DFT results

a hydrogen-like model (on r2SCAN's band mass) predicts that Bi_Mg in InMg₂SbN₄ in Pmn2₁ (remark: a hydrogen-like estimate) has a defect's donor level by HSE06, below the conduction-band bottom of 0.03 eV.
the study of a defect in HSE06 (on r2SCAN's structures) gives Cr_Si in 2H-SiC in P6₃mc a defect's donor level by HSE06, below the conduction-band bottom of 3.14 eV, a defect's acceptor level by HSE06, above the valence-band top of 2.32 eV and a defect's deepest level by HSE06, from the nearer band edge of 0.85 eV.
a hydrogen-like model (on r2SCAN's band mass) gives Ge_Al in Al₂InN₃ in Cmc2₁ (remark: a hydrogen-like estimate) a defect's donor level by HSE06, below the conduction-band bottom of 0.04 eV and a defect's deepest level by HSE06, from the nearer band edge of 0.04 eV.
the study of a defect in HSE06 (with r2SCAN+rVV10's lattice and size correction) gives Mo_Ge in β-GeS₂ in P2₁/c a defect's donor level by HSE06, below the conduction-band bottom of 2.54 eV, a defect's acceptor level by HSE06, above the valence-band top of 3.03 eV and a defect's deepest level by HSE06, from the nearer band edge of 1.01 eV.